{"compound": "Li₆BaAu", "space_group": "R3̄m", "method": "r²SCAN", "largest atom-resolved magnetic moment [μB]": 0.18, "saturation magnetic polarisation J_s [T]": 0.04, "modulus of the electron spin polarization P(E_F) [%]": 8}
{"compound": "IrPtB", "space_group": "Fddd", "method": "r²SCAN", "magnetization M [μ_B/atom]": 0.00}